Calculated properties

compound; space group; case; method; remark; result
monoclinic BiYNa2TeSe3; Pm; -; DFT-LDA; doubtful: it includes the strain energy of another functional's geometry; formation energy per atom -1.1 eV/atom
tetragonal CaKCsH4; I4mm; -; HSE06 hybrid DFT; -; calculated minimum direct energy gap 4.210 eV
tetragonal Ru2CaGe2; I4/mmm; -; LAK; -; mean density of states in a window of roughly ±0.2 eV centred on EF 0.353 states/eV per atom
Pb2MgSSe2; Imm2; -0.75% uniaxial strain along [100]; DFT-LDA; -; calculated minimum direct energy gap 0.921 eV
tetragonal LiAu3Y4; P4/mmm; -; HSE06 hybrid DFT; -; minimum optical phonon frequency ω_min at the Γ point (imaginary modes negative) 39.07 cm⁻¹
rhombohedral CuGeAsTe; R3m; -; DFT (PBEsol); without LO-TO splitting; highest-frequency Γ mode without LO–TO splitting 245 cm⁻¹
tetragonal SrLiP; P4/nmm; -; HISS+SOC; without LO-TO splitting; highest-frequency Γ mode without LO–TO splitting 421 cm⁻¹
cubic CoMn3; Pm-3m; -; LAK; doubtful: a missing or small moment may come from starting with too little spin, or none; formation energy per atom 1.0 eV/atom
Al2CTe; I-42d; -; DFT (PBEsol); -; electron effective mass 0.29 m0
thortveitite (Sc2Si2O7); C2/m; +1% uniaxial strain along [001], other dimensions held; optB86b-vdW; -; calculated minimum direct energy gap 4.509 eV
β-tungsten; -; +0.75% biaxial strain in the (001) plane; PET-OMat-S (machine-learned potential); -; minimum optical phonon frequency ω_min at the Γ point (imaginary modes negative) 96.74 cm⁻¹
tetragonal Zn2AgV; P4/mmm; on the lattice of VAgAl2; rMS-RPBEl; -; "mean density of states in a window of roughly ±0.2 eV centred on EF 0.553 states/eV per atom; average vF 4.168 10⁵ m/s"